DFT results

HfTiRuZn (I4/mmm) was studied in r2SCAN meta-GGA, where its density of states within about 0.2 eV of the Fermi level equals 0.337 states/eV per atom.